Calculated properties

crystal & symmetry & case & functional & remark & result \\
\hline
In₂TlGaTe₄ & I222 & - & PBEsol & - & maximum distance from In to its first-shell neighbors 3.564 Å \\
InCrO₃ & Pna2₁ & +0.8% (100) biaxial strain & PBE & - & maximum distance from In to its first-shell neighbors 2.456 Å; εzz (z normal to the (100) plane) -0.613 % \\
In₃GaPAs₃ & Pm & +2.4% (100) biaxial strain & PBEsol & - & maximum distance from In to its first-shell neighbors 2.666 Å; εzz (z normal to the (100) plane) -2.683 % \\
InGaAl₄P₆ & C222 & under uniaxial strain of -1.5% in the [010] direction & PBEsol & - & maximum distance from In to its first-shell neighbors 2.512 Å; mean transverse strain ε_trans 0.514 % \\
In₆AlAs₄Sb₃ & Imm2 & +1% (001) biaxial strain & LDA & - & maximum distance from In to its first-shell neighbors 2.771 Å; εzz (z normal to the (001) plane) -1.155 % \\
InAlGa₂N₃P & Pm & -1% (001) biaxial strain & r2SCAN & - & maximum distance from In to its first-shell neighbors 2.390 Å; εzz (z normal to the (001) plane) 0.756 % \\
Ag4Cu3In3 & Amm2 & - & PBEsol & doubtful & maximum distance from In to its first-shell neighbors 3.494 Å \\
In₇AlN₈ & Pm & +1% (001) biaxial strain & r2SCAN & - & maximum distance from In to its first-shell neighbors 2.276 Å; εzz (z normal to the (001) plane) -0.743 % \\
In4Al2N5P & Cm & +1.2% biaxial strain in the (001) plane & PBEsol & - & maximum distance from In to its first-shell neighbors 2.437 Å; εzz (z normal to the (001) plane) -0.838 % \\
In₂Ga₃AlN₆ & Cm & -0.75% (100) biaxial strain & PBEsol & - & maximum distance from In to its first-shell neighbors 2.175 Å; εzz (z normal to the (100) plane) 0.375 % \\
InAuO & Cmme & 6 GPa & r2SCAN & - & maximum distance from In to its first-shell neighbors 2.273 Å; ΔV/V0 -11.18 % \\
Mg2HgIn2Pb & Pm & -2% biaxial strain in the (010) plane & PBEsol & - & maximum distance from In to its first-shell neighbors 3.645 Å; εzz (z normal to the (010) plane) 2.087 % \\